Within OFR2, a molybdenum atom occupying a ruthenium lattice site (Mo(Ru)) (site 4 of 5) in Co3Ru5 (P3m1, No. 156) (5% Mo doping) is found to have a density of states within about 0.4 eV of the Fermi level of 1.021 states/eV per atom, a spin polarisation near the Fermi level of -6.58 %, a net spin moment of the cell of 14.39 μB and a largest spin moment on one atom of 1.478 μB. A neutral tantalum-site vacancy (V(Ta)) (next to 8 Ru, 4 Ta and 2 Ti) in Ru2TaTi (Cmmm, No. 65) (24-atom supercell) was studied in r2SCAN-L, where its density of states within about 0.4 eV of the Fermi level equals 0.455 states/eV per atom. A neutral zinc-on-germanium antisite defect (Zn(Ge)) in ZnCaGe (P63/mmc, No. 194) (24-atom supercell) was studied in HSE06, where its density of states within about 0.4 eV of the Fermi level equals 0.206 states/eV per atom. Within r2SCAN+rVV10, a neutral indium-site vacancy (V(In)) (next to 6 Ca and 3 Zn) in InZnCa (P31m, No. 157) (27-atom supercell) is found to have a density of states within about 0.4 eV of the Fermi level of 0.505 states/eV per atom. Within HSE06, a cadmium atom occupying a silver lattice site (Cd(Ag)) (next to 4 Ag and 8 Al) in Al5Ag3 (P-4m2, No. 115) (site fraction 1/12) is found to have a density of states within about 0.4 eV of the Fermi level of 0.325 states/eV per atom. A zirconium atom occupying a niobium lattice site (Zr(Nb)) (14-fold site) in Mo3W2Nb4 (P-3m1, No. 164) (site fraction 1/16) was studied in r2SCAN (remark: doubtful: the average over energy may be far from the value at the Fermi level itself, and can even change the other way), where its density of states within about 0.4 eV of the Fermi level equals 0.606 states/eV per atom. Within r2SCAN+SOC, a cadmium atom occupying a zinc lattice site (Cd(Zn)) (6-fold site) in Zn2Sc (P63/mmc, No. 194) (site fraction 1/24) is found to have a density of states within about 0.4 eV of the Fermi level of 0.753 states/eV per atom. FePtNi2 (P4/mmm) was studied in r2SCAN, where its density of states within about 0.4 eV of the Fermi level equals 0.606 states/eV per atom, its spin polarisation near the Fermi level equals -60.37 % and its largest spin moment on one atom equals 3.375 μB. Within LDA, P substituting for Se (site 1 of 3) in Nb2Mo2S5Se3 (P1) (1 in 6) is found to have a density of states within about 0.4 eV of the Fermi level of 0.570 states/eV per atom. A neutral cobalt-on-silver antisite defect (Co(Ag)) in Al2AgCo2 (R3m, No. 160) (35-atom supercell) was studied in PBEsol, where its density of states within about 0.4 eV of the Fermi level equals 0.896 states/eV per atom, its spin polarisation near the Fermi level equals -40.62 %, its net spin moment of the cell equals 12.85 μB and its largest spin moment on one atom equals 1.501 μB. Zn8InMg3Ca2 (P-4m2, No. 115) was studied in MS0 (remark: doubtful), where its density of states within about 0.4 eV of the Fermi level equals 0.286 states/eV per atom. Within OFR2, PtTi10Sb5 (I422, No. 97) is found to have a density of states within about 0.4 eV of the Fermi level of 0.898 states/eV per atom. Within PBEsol, Mg3Zr4 (P63/m) is found to have a density of states within about 0.4 eV of the Fermi level of 0.880 states/eV per atom. An iron atom occupying a cobalt lattice site (Fe(Co)) (next to 8 Al) in Al3Co4Ge (Pmmm, No. 47) (site fraction 1/16) was studied in PBEsol, where its density of states within about 0.4 eV of the Fermi level equals 0.537 states/eV per atom, its spin polarisation near the Fermi level equals 18.58 %, its net spin moment of the cell equals 4.216 μB and its largest spin moment on one atom equals 0.450 μB. A silicon atom occupying a phosphorus lattice site (Si(P)) in GaIn3PSb3 (R3m, No. 160) (site fraction 1/4) was studied in PBEsol, where its density of states within about 0.4 eV of the Fermi level equals 0.161 states/eV per atom. Ca2Mg10AlIn2Ga (C2) was studied in AM05 (remark: doubtful), where its density of states within about 0.4 eV of the Fermi level equals 0.356 states/eV per atom. Within HSE06, a bismuth atom occupying a niobium lattice site (Bi(Nb)) in Pt2Nb (Immm, No. 71) (site fraction 1/9) is found to have a density of states within about 0.4 eV of the Fermi level of 0.444 states/eV per atom. A neutral oxygen-site vacancy (V(O)) in Cu7CaO12 (Im-3, No. 204) (40-atom supercell) was studied in HSE06, where its density of states within about 0.4 eV of the Fermi level equals 0.252 states/eV per atom. Within rVV10, a phosphorus atom occupying a selenium lattice site (P(Se)) (site 4 of 4) in Pt4SSe4Te3 (P1, No. 1) (site fraction 1/8) (remark: doubtful: the average over energy may be far from the value at the Fermi level itself, and can even change the other way) is found to have a density of states within about 0.4 eV of the Fermi level of 0.333 states/eV per atom. Within r2SCAN, a neutral lanthanum-on-iron antisite defect (La(Fe)) (7-fold site) in Fe3LaGe2 (P63/mmc, No. 194) (36-atom supercell) is found to have a density of states within about 0.4 eV of the Fermi level of 0.618 states/eV per atom, a spin polarisation near the Fermi level of -20.98 % and a largest spin moment on one atom of 2.833 μB. Within r2SCAN+D3(BJ)-ATM, a neutral palladium-site vacancy (V(Pd)) in PdPtRuTa (Pmmm, No. 47) (32-atom supercell) is found to have a density of states within about 0.4 eV of the Fermi level of 0.579 states/eV per atom. Ru6GeSi5 (Pmmm, No. 47) was studied in LDA, where its density of states within about 0.4 eV of the Fermi level equals 0.180 states/eV per atom. Sn8AgCu (C222, No. 21) was studied in HSE06, where its density of states within about 0.4 eV of the Fermi level equals 0.391 states/eV per atom, its highest zone-centre vibration of the computed cell equals 148.7 cm⁻¹ and its energy of mixing from AgSn4 and CuSn4 in the Ccce structure equals 1.264 meV/atom. A neutral Ru vacancy in Nb7Ru (I4/mmm) (32-atom cell) was studied in r2SCAN, where its density of states within about 0.4 eV of the Fermi level equals 0.930 states/eV per atom. IrSn2 (Fm-3m) was studied in BLYP, where its density of states within about 0.4 eV of the Fermi level equals 0.454 states/eV per atom. Within r2SCAN, a neutral rhodium-on-zinc antisite defect (Rh(Zn)) in ZnRh2Ba (R3m, No. 160) (32-atom supercell) is found to have a density of states within about 0.4 eV of the Fermi level of 0.826 states/eV per atom. Cd substituting for Ag in SrMg4AgZn2 (R-3m) (14.3% Cd) was studied in r2SCAN, where its density of states within about 0.4 eV of the Fermi level equals 0.410 states/eV per atom. A neutral boron-site vacancy (V(B)) (site 2 of 4) in GaB4P4Sb (Imm2, No. 44) (50-atom supercell) was studied in r2SCAN, where its density of states within about 0.4 eV of the Fermi level equals 0.072 states/eV per atom. Within HSE06, Co2Rh7 (P-31m, No. 162) (remark: not the ground state) is found to have a density of states within about 0.4 eV of the Fermi level of 0.710 states/eV per atom, a spin polarisation near the Fermi level of -18.62 % and a largest spin moment on one atom of 2.431 μB. A platinum atom occupying a rhodium lattice site (Pt(Rh)) (site 1 of 2) in Al16Rh7Ti6 (Fm-3m, No. 225) (site fraction 1/7) was studied in LDA, where its density of states within about 0.4 eV of the Fermi level equals 0.473 states/eV per atom. Y3Pd2Cu (P-3m1) was studied in r2SCAN, where its density of states within about 0.4 eV of the Fermi level equals 0.625 states/eV per atom. Within PBEsol, a palladium atom occupying a copper lattice site (Pd(Cu)) (13-fold site) in Cu7Ni2 (P-62m, No. 189) (4.76% Pd doping) is found to have a density of states within about 0.4 eV of the Fermi level of 0.697 states/eV per atom.